Fe₂Co₃Ni [Cm, #8], +2.25% biaxial strain in the (100) plane, other dimensions held by SevenNet-0 (machine-learned potential) -> strain energy 8.621 meV atom⁻¹, mean in-plane normal stress in the tension-positive convention 5.674 GPa
Cd6Se5Te [Cm], +1.6% biaxial strain in the (100) plane by PET-MAD-S 1.6 (machine-learned potential) -> strain energy 3.131 meV atom⁻¹, mean in-plane normal stress in the tension-positive convention 1.029 GPa
27R-SiC, -1.2% biaxial strain in the (0001) plane by EDIP (force field) -> strain energy 4.849 meV atom⁻¹, mean in-plane normal stress in the tension-positive convention -6.328 GPa
ordered Hf₀.₂₅Zr₀.₂₅Ti₀.₅O₂ [C222, #21], +3% uniaxial strain along [010], other dimensions held by DFT (r2SCAN) -> strain energy 7.613 meV atom⁻¹, stress along the uniaxial loading direction (positive for tension) 6.649 GPa
TiTaW₂Co₁₂ [Amm2, #38], +0.75% biaxial strain in the (001) plane by EAM (force field) -> strain energy 1.351 meV atom⁻¹, mean in-plane normal stress in the tension-positive convention 2.312 GPa
Ag₂CuSn [Pmm2, #25], +1% biaxial strain in the (001) plane by DFT-LDA -> strain energy 1.650 meV atom⁻¹, mean in-plane normal stress in the tension-positive convention 1.659 GPa
NaTaSO2 [P4/mmm], -1% biaxial strain in the (110) plane by DFT (r2SCAN) -> strain energy 2.797 meV atom⁻¹, mean in-plane normal stress in the tension-positive convention -2.804 GPa
Cd₆S₃SeTe₂ [P3m1, #156], +1% biaxial strain in the (11-20) plane by Stillinger-Weber (force field) -> strain energy 1.816 meV atom⁻¹, mean in-plane normal stress in the tension-positive convention 1.007 GPa
fcc Al, +2% biaxial strain in the (001) plane by DFT (PBEsol) (remark: doubtful) -> strain energy 7.551 meV atom⁻¹
ZrGeO4 [R-3m], +1.2% shear strain between [1-100] and [0001] by DFT (r2SCAN) -> strain energy 0.197 meV atom⁻¹, stress in shear 0.189 GPa
cubic double perovskite Cs₂NaBiI₆, +1.5% biaxial strain in the (111) plane, other dimensions held by DFT (r2SCAN) -> strain energy 1.789 meV atom⁻¹, mean in-plane normal stress in the tension-positive convention 0.418 GPa
Zn2SnGeO6 [R3], +2% uniaxial strain along [0001] by rigid-ion Morse (force field) -> strain energy 2.932 meV atom⁻¹, stress along the uniaxial loading direction (positive for tension) 4.459 GPa
In2Ga3Sb5 [Imm2], -3.6% uniaxial strain along [100], other dimensions held by PET-MAD-S 1.6 (machine-learned potential) -> strain energy 10.73 meV atom⁻¹, stress along the uniaxial loading direction (positive for tension) -3.128 GPa
RbFeF₄ [P4/mmm, #123], +3% biaxial strain in the (001) plane, other dimensions held by DFT (r2SCAN) (remark: doubtful) -> strain energy 14.14 meV atom⁻¹
CSi₂N₄ [P2₁/m, #11], +1% uniaxial strain along [010] by GFN1-xTB (tight binding) -> strain energy 1.069 meV atom⁻¹, stress along the uniaxial loading direction (positive for tension) 3.647 GPa
TiNbV2N4 [P3m1], -1.5% biaxial strain in the (0001) plane by PET-OMat-S (machine-learned potential) -> strain energy 8.492 meV atom⁻¹, mean in-plane normal stress in the tension-positive convention -8.417 GPa
TiBiFe2O6 [R3], -2.4% uniaxial strain along [0001], other dimensions held by MACE-MPA-0 (machine-learned potential) -> strain energy 3.551 meV atom⁻¹, stress along the uniaxial loading direction (positive for tension) -3.974 GPa
ordered GaP₀.₄As₀.₄Sb₀.₂ [Cm, #8], -1.5% biaxial strain in the (001) plane by DFT (PBEsol) -> strain energy 4.623 meV atom⁻¹, mean in-plane normal stress in the tension-positive convention -2.101 GPa
ordered Ga₀.₇₅Al₀.₂₅N [P3m1, #156], +1.2% biaxial strain in the (10-10) plane by GFN1-xTB (tight binding) -> strain energy 2.230 meV atom⁻¹, mean in-plane normal stress in the tension-positive convention 2.293 GPa
cubic MgPb₂TeO₆, -0.5% biaxial strain in the (001) plane by CHGNet 0.3.0 (machine-learned potential) -> strain energy 0.365 meV atom⁻¹, mean in-plane normal stress in the tension-positive convention -0.910 GPa
LiAsF₆ [R-3, #148], -1% uniaxial strain along [11-20] by DFT (PBEsol) -> strain energy 0.177 meV atom⁻¹, stress along the uniaxial loading direction (positive for tension) -0.301 GPa
Sc₂Ge₂Te₅ [P-3m1, #164], -2.25% biaxial strain in the (0001) plane by rev-vdW-DF2 -> strain energy 8.161 meV atom⁻¹, mean in-plane normal stress in the tension-positive convention -2.051 GPa
zinc-blende CdS [F-43m], -3% uniaxial strain along [001] by Stillinger-Weber (force field) -> strain energy 6.260 meV atom⁻¹, stress along the uniaxial loading direction (positive for tension) -2.661 GPa
LaAlRu [Imma], +1.5% biaxial strain in the (001) plane by PET-MAD-S 1.6 (machine-learned potential) -> strain energy 4.406 meV atom⁻¹, mean in-plane normal stress in the tension-positive convention 2.307 GPa